Simulation summary

## C16H22Cl2N2O6PdS2 (space group P-1, triclinic)
r²SCAN+rVV10 results
computed smallest direct gap: 2.74 eV

## NbRb2O2F3 (space group Pnma, orthorhombic)
r²SCAN results
electron effective mass along b: 0.49 m₀

## Al2CaSiO6 (space group C2/c, monoclinic)
r²SCAN results
average electron effective mass: 0.49 m₀

## AuPt6Fe (space group P4/mmm, tetragonal)
r²SCAN results
magnitude of m_s(Fe) with SOC: 3.53 μB
total spin moment M_spin with spin–orbit coupling (SOC): 4.99 μB per formula unit

## O2Zn2F6 (space group P2/c, monoclinic)
r²SCAN+rVV10 results
first-neighbor distance r(O–O): 1.15 Å
distance between the nearest zinc and fluorine atoms: 1.86 Å

## perovskite BaZrS3 (space group Pnma)
r²SCAN+rVV10 results
B/G: 2.15
P-wave velocity V_P: 5.41 km/s
transverse elastic wave velocity v_t: 2.90 km/s
Debye-averaged speed of sound: 3.24 km/s
Debye temperature (Θ_D): 330 K
glass limit of κ_lat: 0.73 W/m-K

## CsCN5 (space group P2_1/c, monoclinic)
r²SCAN results
cesium electric field gradient (V_zz): -3.69 ×10²¹ V/m²
EFG asymmetry parameter η at the Cs site: 0.95
magnitude of e²qQ/h at the Cs site: 0.306 MHz
highest nuclear quadrupole resonance frequency of cesium: 0.059 MHz
carbon electric field gradient (V_zz): 0.63 ×10²¹ V/m²
EFG asymmetry parameter η at the C site: 1

## Ni2La2Ge (space group C2/c, monoclinic)
r²SCAN results
distance between the nearest nickel and germanium atoms: 2.57 Å
distance between the nearest lanthanum and nickel atoms: 2.84 Å

## SnRu2Mg (space group Fm-3m, cubic)
r²SCAN results
real part of the dielectric function at 633 nm: 4.7
imaginary part of the dielectric constant at a wavelength of 633 nm: 7.9

## CeHICl (space group P6_3mc, hexagonal)
r²SCAN+rVV10 results
conduction-band effective mass parallel to the ab plane: 33 m₀

## Co5SiB2 (space group I4/mcm)
r²SCAN results
first-neighbor distance r(B–B): 1.98 Å
distance between the nearest cobalt and boron atoms: 2.09 Å
distance between the nearest cobalt and silicon atoms: 2.34 Å

## GaSc4S2 (space group Cmcm, orthorhombic)
r²SCAN results
shear modulus G: 49.3 GPa
Young's modulus of elasticity: 125 GPa
Poisson coefficient: 0.27
ρ: 3.80 g/cc
inverse volume compressibility: 90.5 GPa
A_U: 0.68